| formula | system | functional | remark | result |
|---|---|---|---|---|
| short-circuited TiN(111)/Al0.67Sc0.33N(0001)/TiN(111) capacitor with a wurtzite film and Ti-terminated electrodes | 8 cation planes thick, ordered alloy with zigzag chains of the rarer cation, rock-salt TiN strained to fit the film, single domain, with 1/3 O added for each outermost cation at its top interface, polarized toward the top interface, at the interface that the polarization points away from | r2SCAN+rVV10 | not checked against measurements; the electrode is strained by up to 5.6% | distance from the film's outermost cations to the electrode's first plane 2.46 Å; buckling of the electrode's first plane 0.08 Å; Bader charge of the nearer half of the electrode 5.91 e/nm²; mean Bader charge of the film's outermost N -2.18 e; greatest height of the film's N beyond its outermost cations 0.86 Å |
| a shorted capacitor of polar (Pca21) Hf0.5Zr0.5O2 (111) between Rh(111) electrodes | 6 cation planes thick, ordered alloy, fcc Rh strained to fit the film, abrupt single-domain model, polarization counted from cubic fluorite, with 1/2 O added and 1/2 H added for each outermost cation at its top interface, polarized toward the top interface, at the interface that the polarization points away from | r2SCAN+rVV10 | not checked against measurements | distance from the film's outermost cations to the electrode's first plane 2.88 Å; buckling of the electrode's first plane 0.15 Å; Bader charge of the nearer half of the electrode 1.04 e/nm²; mean Bader charge of the film's outermost O -1.22 e; greatest height of the film's O beyond its outermost cations 1.00 Å |
| shorted TiN/PbZr0.5Ti0.5O3/TiN ferroelectric capacitor (tetragonal P4mm film, all layers (001)-oriented) | 17 cation planes thick, ending in PbO, ordered alloy, rock-salt TiN strained to fit the film, abrupt single-domain model, at the interface that the polarization points toward | r2SCAN+rVV10 | not checked against measurements; the electrode is strained by up to 5.5% | distance from the film's outermost cations to the electrode's first plane 2.83 Å; buckling of the electrode's first plane 0.17 Å; Bader charge of the nearer half of the electrode 0.49 e/nm²; mean Bader charge of the film's outermost O -1.23 e; greatest height of the film's O beyond its outermost cations -0.16 Å |
| a shorted capacitor of polar (Pca21) Hf0.5Zr0.5O2 (001) between Au(110) electrodes | 8 cation planes thick, ordered alloy, fcc Au strained to fit the film, abrupt single-domain model, polarization counted from cubic fluorite, at the interface that the polarization points toward | r2SCAN+rVV10 | not checked against measurements; the electrode is strained by up to 6.0%; an electrode reconstructed | distance from the film's outermost cations to the electrode's first plane 2.57 Å; buckling of the electrode's first plane 0.35 Å; Bader charge of the nearer half of the electrode -2.29 e/nm²; mean Bader charge of the film's outermost O -1.26 e; greatest height of the film's O beyond its outermost cations 0.41 Å |
| a shorted capacitor of polar (Pca21) Hf0.5Zr0.5O2 (001) between Mo(110) electrodes | 8 cation planes thick, ordered alloy, bcc Mo strained to fit the film, abrupt single-domain model, polarization counted from cubic fluorite, with Sc in place of all the outermost cations and 1/2 O removed for each outermost cation at its top interface, polarized away from the top interface, at the interface that the polarization points toward | r2SCAN+rVV10 | not checked against measurements; the film reconstructed here | distance from the film's outermost cations to the electrode's first plane 2.60 Å; buckling of the electrode's first plane 0.31 Å; Bader charge of the nearer half of the electrode 0.61 e/nm²; mean Bader charge of the film's outermost O -1.26 e; greatest height of the film's O beyond its outermost cations 1.15 Å |
| short-circuited Mo(110)/Pca2_1-ZrO2(001)/Mo(110) heterostructure | 8 cation planes thick, bcc Mo strained to fit the film, abrupt single-domain model, polarization counted from cubic fluorite, with 1/2 O added for each outermost cation at its top interface, polarized toward the top interface, at the interface that the polarization points away from | r2SCAN+rVV10 | not checked against measurements | distance from the film's outermost cations to the electrode's first plane 2.79 Å; buckling of the electrode's first plane 0.28 Å; Bader charge of the nearer half of the electrode 3.05 e/nm²; mean Bader charge of the film's outermost O -1.25 e; greatest height of the film's O beyond its outermost cations 1.50 Å |
| shorted TiC/PbZr0.5Ti0.5O3/TiC ferroelectric capacitor (tetragonal P4mm film, all layers (001)-oriented) | 17 cation planes thick, ending in PbO, ordered alloy, rock-salt TiC strained to fit the film, abrupt single-domain model, at the interface that the polarization points toward | r2SCAN+rVV10 | not checked against measurements; the electrode is strained by up to 7.7% | distance from the film's outermost cations to the electrode's first plane 2.46 Å; buckling of the electrode's first plane 0.85 Å; Bader charge of the nearer half of the electrode -0.12 e/nm²; mean Bader charge of the film's outermost O -1.25 e; greatest height of the film's O beyond its outermost cations -0.12 Å |
| a shorted capacitor of wurtzite AlN (0001) between Ru(0001) electrodes | 8 cation planes thick, hcp Ru strained to fit the film, abrupt single-domain model, with 1 N added for each outermost cation at its top interface, polarized toward the top interface, at the interface that the polarization points away from | r2SCAN+rVV10 | not checked against measurements | distance from the film's outermost cations to the electrode's first plane 2.64 Å; buckling of the electrode's first plane 0.05 Å; Bader charge of the nearer half of the electrode 2.92 e/nm²; mean Bader charge of the film's outermost N -2.08 e; greatest height of the film's N beyond its outermost cations 0.57 Å |
| a shorted capacitor of tetragonal (P4mm) BaTiO3 (001) between Pt(001) electrodes | 17 cation planes thick, ending in TiO2, fcc Pt strained to fit the film, abrupt single-domain model, with Sn in place of all the outermost cations at its top interface, polarized toward the top interface, at the interface that the polarization points away from | r2SCAN+rVV10 | not checked against measurements | distance from the film's outermost cations to the electrode's first plane 2.18 Å; buckling of the electrode's first plane 0.00 Å; Bader charge of the nearer half of the electrode 0.62 e/nm²; mean Bader charge of the film's outermost O -1.14 e; greatest height of the film's O beyond its outermost cations 0.08 Å |
| short-circuited Mo(110)/Pca2_1-HfO2(001)/Mo(110) heterostructure | 8 cation planes thick, bcc Mo strained to fit the film, abrupt single-domain model, polarization counted from cubic fluorite, with 1/2 O added and 1/2 H added for each outermost cation at its top interface, polarized toward the top interface, at the interface that the polarization points away from | r2SCAN+rVV10 | not checked against measurements | distance from the film's outermost cations to the electrode's first plane 2.78 Å; buckling of the electrode's first plane 0.27 Å; Bader charge of the nearer half of the electrode 3.01 e/nm²; mean Bader charge of the film's outermost O -1.25 e; greatest height of the film's O beyond its outermost cations 1.47 Å |
| short-circuited W(110)/Pca2_1-Hf0.5Zr0.5O2(001)/W(110) heterostructure | 8 cation planes thick, ordered alloy, bcc W strained to fit the film, abrupt single-domain model, polarization counted from cubic fluorite, with Mo in place of the metal of the electrode's first plane at its top interface, polarized away from the top interface, at the interface that the polarization points away from | r2SCAN+rVV10 | not checked against measurements | distance from the film's outermost cations to the electrode's first plane 2.80 Å; buckling of the electrode's first plane 0.24 Å; Bader charge of the nearer half of the electrode 3.11 e/nm²; mean Bader charge of the film's outermost O -1.24 e; greatest height of the film's O beyond its outermost cations 1.49 Å |
| MFM capacitor at V = 0 (film: Pca21 Hf0.5Zr0.5O2 (001), both electrodes: TiN (111) with Ti termination) | 8 cation planes thick, ordered alloy, rock-salt TiN strained to fit the film, abrupt single-domain model, polarization counted from cubic fluorite, with W in place of the metal of the electrode's first plane at its top interface, polarized away from the top interface, at the interface that the polarization points away from | r2SCAN+rVV10 | not checked against measurements; the film became distorted at an interface | distance from the film's outermost cations to the electrode's first plane 2.63 Å; buckling of the electrode's first plane 0.24 Å; Bader charge of the nearer half of the electrode 4.12 e/nm²; mean Bader charge of the film's outermost O -1.28 e; greatest height of the film's O beyond its outermost cations 1.68 Å |
| short-circuited Ir(111)/Hf0.5Zr0.5O2(111)/Ir(111) capacitor with the film in the ferroelectric Pca2_1 phase | 6 cation planes thick, ordered alloy, fcc Ir strained to fit the film, abrupt single-domain model, polarization counted from cubic fluorite, with 1/2 O added and 1/2 H added for each outermost cation at its top interface, polarized toward the top interface, at the interface that the polarization points away from | r2SCAN+rVV10 | not checked against measurements | distance from the film's outermost cations to the electrode's first plane 2.96 Å; buckling of the electrode's first plane 0.13 Å; Bader charge of the nearer half of the electrode 0.91 e/nm²; mean Bader charge of the film's outermost O -1.21 e; greatest height of the film's O beyond its outermost cations 1.03 Å |
| tetragonal P4mm BaTiO3 (001) grown on a SrO-terminated SrRuO3(001) bottom electrode and capped with a Pt(001) top electrode, in short circuit | 17 cation planes thick, ending in TiO2, cubic perovskite SrRuO3 and fcc Pt strained to fit the film, abrupt single-domain model, polarized away from the top interface, reached by spontaneous reversal from the opposite polarity, at the interface that the polarization points toward | r2SCAN+rVV10 | not checked against measurements | distance from the film's outermost cations to the electrode's first plane 1.88 Å; buckling of the electrode's first plane 0.12 Å; Bader charge of the nearer half of the electrode 0.63 e/nm²; mean Bader charge of the film's outermost O -1.32 e; greatest height of the film's O beyond its outermost cations -0.09 Å |
| short-circuited TaN(111)/Al0.86Sc0.14N(0001)/TaN(111) capacitor with a wurtzite film and N-terminated electrodes | thickness: 8 cation planes, alloy ordering: zigzag chains of the minority cation, electrodes: B1 TaN strained to the film, model: abrupt, single-domain, interface: the one P points away from | r2SCAN+rVV10 | not checked against measurements; an electrode reconstructed | distance from the film's outermost cations to the electrode's first plane 3.27 Å; buckling of the electrode's first plane 0.58 Å; Bader charge of the nearer half of the electrode 2.68 e/nm²; mean Bader charge of the film's outermost N -2.13 e; greatest height of the film's N beyond its outermost cations 0.78 Å |
| a shorted capacitor of wurtzite Al0.86B0.14N (0001) between N-ended MoN(0001) electrodes | 8 cation planes thick, ordered alloy with zigzag chains of the rarer cation, NiAs-type MoN strained to fit the film, abrupt single-domain model, at the interface that the polarization points away from | r2SCAN+rVV10 | not checked against measurements; the electrode is strained by up to 6.4%; an electrode reconstructed | distance from the film's outermost cations to the electrode's first plane 2.03 Å; buckling of the electrode's first plane 0.21 Å; Bader charge of the nearer half of the electrode -3.17 e/nm²; mean Bader charge of the film's outermost N -1.66 e; greatest height of the film's N beyond its outermost cations 0.63 Å |
| short-circuited VN(111)/Ga0.67Sc0.33N(0001)/VN(111) capacitor with a wurtzite film and N-terminated electrodes | film thickness 8 cation layers, ordered zigzag chains of the minor cation, B1-VN constrained to the film's in-plane lattice, abrupt junctions, one domain, polarization towards the junction considered | r2SCAN+rVV10 | not checked against measurements; an electrode reconstructed | distance from the film's outermost cations to the electrode's first plane 1.99 Å; buckling of the electrode's first plane 0.08 Å; Bader charge of the nearer half of the electrode -4.92 e/nm²; mean Bader charge of the film's outermost N -1.63 e; greatest height of the film's N beyond its outermost cations -0.61 Å |
| (0001)-oriented wurtzite Al0.67Sc0.33N between shorted (110)-oriented molybdenum electrodes | 8 cation planes thick, ordered alloy with zigzag chains of the rarer cation, bcc Mo strained to fit the film, abrupt single-domain model, with Al in place of the metal of the electrode's first plane at its top interface, polarized away from the top interface, at the interface that the polarization points away from | r2SCAN+rVV10 | not checked against measurements; an electrode reconstructed | distance from the film's outermost cations to the electrode's first plane 2.55 Å; buckling of the electrode's first plane 0.61 Å; Bader charge of the nearer half of the electrode 6.16 e/nm²; mean Bader charge of the film's outermost N -2.28 e; greatest height of the film's N beyond its outermost cations 0.70 Å |
| MFM capacitor at V = 0 (film: Pca21 ZrO2 (001), both electrodes: TiN (111) with Ti termination) | 8 cation planes thick, rock-salt TiN strained to fit the film, abrupt single-domain model, polarization counted from cubic fluorite, with 1/2 O removed for each outermost cation at its top interface, polarized toward the top interface, at the interface that the polarization points away from | r2SCAN+rVV10 | not checked against measurements | distance from the film's outermost cations to the electrode's first plane 2.77 Å; buckling of the electrode's first plane 0.15 Å; Bader charge of the nearer half of the electrode 5.93 e/nm²; mean Bader charge of the film's outermost O -1.41 e; greatest height of the film's O beyond its outermost cations 1.63 Å |
| a shorted capacitor of wurtzite Al0.75Y0.25N (0001) between Ta-ended TaC(111) electrodes | 8 cation planes thick, ordered alloy with zigzag chains of the rarer cation, rock-salt TaC strained to fit the film, abrupt single-domain model, at the interface that the polarization points away from | r2SCAN+rVV10 | not checked against measurements; the electrode is strained by up to 6.2% | distance from the film's outermost cations to the electrode's first plane 2.64 Å; buckling of the electrode's first plane 0.05 Å; Bader charge of the nearer half of the electrode 4.01 e/nm²; mean Bader charge of the film's outermost N -2.13 e; greatest height of the film's N beyond its outermost cations 0.64 Å |
| tetragonal P4mm PbTiO3 (001) grown on a SrO-terminated SrRuO3(001) bottom electrode and capped with an Al(001) top electrode, in short circuit | 17 cation planes thick, ending in TiO2, cubic perovskite SrRuO3 and fcc Al strained to fit the film, abrupt single-domain model, polarized away from the top interface, at the interface that the polarization points toward | r2SCAN+rVV10 | not checked against measurements; an electrode reconstructed | distance from the film's outermost cations to the electrode's first plane 1.94 Å; buckling of the electrode's first plane 0.30 Å; Bader charge of the nearer half of the electrode -0.59 e/nm²; mean Bader charge of the film's outermost O -1.29 e; greatest height of the film's O beyond its outermost cations -0.21 Å |
| shorted TiN/KNbO3/TiN ferroelectric capacitor (tetragonal P4mm film, all layers (001)-oriented) | 16 cation planes thick, ending in NbO2 below and KO above, rock-salt TiN strained to fit the film, started as one domain, polarized away from the top interface, at the interface that the polarization points away from | r2SCAN+rVV10 | not checked against measurements; the electrode is strained by up to 6.0% | distance from the film's outermost cations to the electrode's first plane 2.69 Å; buckling of the electrode's first plane 0.86 Å; Bader charge of the nearer half of the electrode 2.87 e/nm²; mean Bader charge of the film's outermost O -1.20 e; greatest height of the film's O beyond its outermost cations 0.42 Å |
| a shorted capacitor of wurtzite Ga0.67Sc0.33N (0001) between Al-ended NiAl(001) electrodes | 8 cation planes thick, ordered alloy with zigzag chains of the rarer cation, CsCl-type NiAl strained to fit the film, abrupt single-domain model, at the interface that the polarization points toward | r2SCAN+rVV10 | not checked against measurements | distance from the film's outermost cations to the electrode's first plane 2.64 Å; buckling of the electrode's first plane 0.18 Å; Bader charge of the nearer half of the electrode 0.02 e/nm²; mean Bader charge of the film's outermost N -1.66 e; greatest height of the film's N beyond its outermost cations -0.58 Å |